formula, system, theory, remark, result
GaSb (F-43m) with S on 6.25% of the Sb sites (1.1×10²¹ cm⁻³), "periodic array of neutral dopants, at the undoped r2SCAN+rVV10 lattice, no spin-orbit coupling", LAK on r²SCAN geometries, not checked against measurements, "undoped-host L-valley offset EL − Ec 0.132 eV; L-valley energy shift with respect to the CB edge due to doping 0.315 eV; energy of the Δ valley (0.81 of the way from Γ to X) above the conduction band minimum in the undoped host 0.467 eV; shift in CB valley position relative to EC after doping, at 0.81 of the distance from the zone center to X 0.326 eV"
"C-substituted GaSb (F-43m, 1.56% C occupancy on the Ga site, 2.7×10²⁰ cm⁻³)", "neutral dopants in a periodic supercell, lattice constants fixed at the undoped r2SCAN+rVV10 values, without SOC", TASK on r²SCAN geometries, not checked against measurements, undoped-host L-valley offset EL − Ec 0.217 eV; energy of the Δ valley (0.81 of the way from Γ to X) above the conduction band minimum in the undoped host 0.670 eV
bulk GaAs (F-43m) in which Hf substitutes for 6.25% of the Ga (N_Hf = 1.4×10²¹ cm⁻³), "non-SOC calculation, ordered array of neutral impurities, host at its undoped r2SCAN lattice constants", HSE06 on r²SCAN geometries, not checked against measurements, undoped-host L-valley offset EL − Ec 0.414 eV; L-valley energy shift with respect to the CB edge due to doping -0.090 eV
bulk AlSb (F-43m) in which Zn substitutes for 6.25% of the Al (N_Zn = 1.1×10²¹ cm⁻³), "neutral dopants in a periodic supercell, lattice constants fixed at the undoped r2SCAN+rVV10 values, without SOC", TASK on r²SCAN geometries, not checked against measurements, "undoped-host L-valley offset EL − Ec 0.373 eV; L-valley energy shift with respect to the CB edge due to doping -0.025 eV; height of the zone-center valley above the bottom of the conduction band in the pure host 0.956 eV; change in Γ-valley energy upon doping, measured from the conduction band edge -0.051 eV"
bulk SiGe (F-43m) in which Se substitutes for 6.25% of the Ge (N_Se = 1.5×10²¹ cm⁻³), "ordered alloy, neutral dopants in a periodic supercell, undoped r2SCAN lattice parameters, without SOC", r²SCAN, not checked against measurements; its carriers are neither clearly free nor bound, undoped-host L-valley offset EL − Ec 0.421 eV
"Se-substituted GaSb (F-43m, 1.56% Se occupancy on the Sb site, 2.7×10²⁰ cm⁻³)", "neutral dopants in a periodic supercell, lattice constants fixed at the undoped r2SCAN+rVV10 values, without SOC", LAK on r²SCAN geometries, not checked against measurements, undoped-host L-valley offset EL − Ec 0.129 eV; energy of the Δ valley (0.81 of the way from Γ to X) above the conduction band minimum in the undoped host 0.464 eV
"Tl-substituted GaP (F-43m, 3.12% Tl occupancy on the Ga site, 7.7×10²⁰ cm⁻³)", "non-SOC calculation, ordered array of neutral impurities, host at its undoped r2SCAN lattice constants", r²SCAN, not checked against measurements, "undoped-host L-valley offset EL − Ec 0.184 eV; L-valley energy shift with respect to the CB edge due to doping -0.007 eV; height of the zone-center valley above the bottom of the conduction band in the pure host 0.486 eV; change in Γ-valley energy upon doping, measured from the conduction band edge -0.028 eV"
GaP (F-43m) with C on 6.25% of the Ga sites (1.5×10²¹ cm⁻³), "periodic array of neutral dopants, at the undoped r2SCAN lattice, no spin-orbit coupling", r²SCAN, not checked against measurements, undoped-host L-valley offset EL − Ec 0.186 eV; height of the zone-center valley above the bottom of the conduction band in the pure host 0.485 eV
"Zn-substituted AlSb (F-43m, 3.12% Zn occupancy on the Al site, 5.4×10²⁰ cm⁻³)", "neutral dopants in a periodic supercell, lattice constants fixed at the undoped r2SCAN+rVV10 values, without SOC", r²SCAN, not checked against measurements, "undoped-host L-valley offset EL − Ec 0.229 eV; L-valley energy shift with respect to the CB edge due to doping -0.007 eV; height of the zone-center valley above the bottom of the conduction band in the pure host 0.626 eV; change in Γ-valley energy upon doping, measured from the conduction band edge -0.013 eV"
bulk GaP (F-43m) in which Te substitutes for 6.25% of the P (N_Te = 1.5×10²¹ cm⁻³), "non-SOC calculation, ordered array of neutral impurities, host at its undoped r2SCAN lattice constants", LAK on r²SCAN geometries, not checked against measurements, "undoped-host L-valley offset EL − Ec 0.234 eV; L-valley energy shift with respect to the CB edge due to doping 0.072 eV; height of the zone-center valley above the bottom of the conduction band in the pure host 0.657 eV; change in Γ-valley energy upon doping, measured from the conduction band edge 0.159 eV"